monoclinic (P21/c) HfO2 with Mg on 3.12% of the cation sites and compensating vacancies on 1.56% of the O sites, clamped to the polar phase's (001) plane at 0% biaxial strain, in its own lowest orientation, one quasi-random Hf31MgO63 cell by HSE06 on r2SCAN+rVV10 geometries (remark: not checked against measurements) => highest occupied level relative to that of the polar Pca2_1 film, aligned at the anions -0.06 eV, E_CBM − E_CBM(polar Pca21 film), aligned at the anions 0.22 eV
a-InGaZnO (In:Ga:Zn = 3:2:1), In atom (bonded to 6 O; 3.88 Å from the defect) at an O vacancy (charge 0; the missing O was bonded to 2 In and 2 Ga; nearest metals In at 1.9 Å, Ga at 2.2 Å, In at 2.3 Å, Ga at 2.4 Å and In at 2.9 Å) by HSE06 on r2SCAN geometries (remark: such values missed their lab check, which had only other elements; a learned potential made the glass; the sign means little, as η is near 1) => C_Q(¹¹⁵In) 323 MHz
Cp adsorbed on Ni(111) by RPBE//rev-vdW-DF2 (remark: the same calculation in rev-vdW-DF2 missed its lab check) => formation energy relative to CH4(g) and H2(g) 6.11 eV
isolated slab of 7 cation layers cleaved from bulk rutile GeO2 (P42/mnm) along the (001) plane, no adsorbates by r2SCAN+rVV10 (remark: the same calculation in HSE06 missed its lab check; the k-mesh can miss a band edge) => ionization energy (IE) from the bulk VBM to the mean vacuum level of the two faces 7.24 eV
rutile SnO2 in No. 136, interstitial Cl atom (Cl_i), minimum-energy geometry along the jump path by HSE06 (remark: a rival form or path lies close; not checked against measurements) => lowest diagonal component of the elastic dipole tensor in its principal axes, for charge state +1 and a Fermi level at the valence band edge (positive if it swells the crystal) 10.8 eV, median eigenvalue of Pij for q = +1 and EF = Ev (positive = lattice expansion) 25.4 eV, largest principal value of the elastic dipole tensor in charge state +1 with the Fermi level at the VBM (positive for lattice expansion) 33.6 eV
clean Ir(111), Ti atom (bonded to 4 F, and to Ir of the surface) of intact adsorbed TiF4, 0.98 nm⁻² coverage by r2SCAN+rVV10 => shortest Ti–F bond 1.77 Å, distance from Ti to its farthest bonded F neighbor 1.97 Å, d(Ti–Ir_surf) 2.48 Å, height relative to the topmost heavy atom of the surface before adsorption 2.4 Å
Zn/Ta co-substituted wurtzite GaN with cation-site fractions of 8.33% Zn and 4.17% Ta, fully relaxed, single Ga42Zn4Ta2N48 SQS, single domain by r2SCAN+rVV10 => clamped-ion piezoelectric constant e33 -0.91 C/m2, e33 − e33^(0), with e33^(0) the clamped-ion term 1.76 C/m2, clamped-ion C33 450 GPa
Si32P4O74 supercell representing PSG with Si/P = 8, reaction P-O + NH3 → P-NH2 + H-O of one molecule with one P-O bond, breaking one 1.59 Å bond, chosen for its low saddle-point energy, between an attacked P with 4 O ligands and a leaving O linking 2 P at an angle of 132° by r2SCAN+rVV10 (remark: barely checked against measurements; the glass is a bond-switching model; probably about 0.2 eV too low, to judge by coupled cluster on molecules; the highest of 2 saddles; a higher saddle may lie on the way) => ΔE‡ (relative to the separated gas molecule and glass) 1.00 eV, ΔE‡ relative to the molecule's lowest minimum beside the bond 1.39 eV
hydroxylated monoclinic HfO2(-111) surface (2.3 terminal OH/nm², 2.3 bridging OH/nm²), surface O atom (bonded to 3 Hf, and to Hf of the adsorbate; 1.4 Å below the adsorbate-free surface's top heavy atom) beside reacted HfBr4 (split into Br3Hf (on Hf and O) and Br (on Hf)), 0.76 nm⁻² coverage by r2SCAN+rVV10 (remark: other products may be lower) => shortest O–Hf bond 2.20 Å, distance from O to its farthest bonded Hf neighbor 2.39 Å, surface–adsorbate O–Hf bond length 2.09 Å
the gas-phase ligand exchange AlH(CH3)2 + BCl3 → AlH(CH3)Cl + BCl2CH3 by ωB97X-D3(BJ) => newly formed Al–Cl bond distance in product 1 2.10 Å, BO_Mayer(Al–Cl) of the new bond in product 1 1.16, Al Hirshfeld charge (first product) 0.55 e, r(B–C) for the bond formed in the second product 1.56 Å, Mayer bond order of the new B-C bond in the second product 1.21, Hirshfeld atomic charge of B in the second reaction product 0.18 e
initially bare monoclinic ZrO2(-111), after adsorbing 1.5 HCl per nm², reaction HCl(g) → HCl(surface, split or whole), 1.33 nm² cell by r2SCAN+rVV10 (remark: not checked against measurements) => avg. reaction energy, zero to current coverage -2.15 eV, coverage-averaged reaction energy, 0.8 nm⁻² → this coverage -2.13 eV
(2,4-dimethylpentadienyl)(ethylcyclopentadienyl)ruthenium adsorbed on Si(100)-(2×1), with one H on each dimer atom, intact molecule, surface coverage 0.85 nm^-2 by r2SCAN+rVV10 => surface distortion energy 0.01 eV, adsorbate distortion energy 0.03 eV, E_int between the deformed adsorbate and surface -0.60 eV, nonlocal dispersion contribution to the adsorption energy -0.52 eV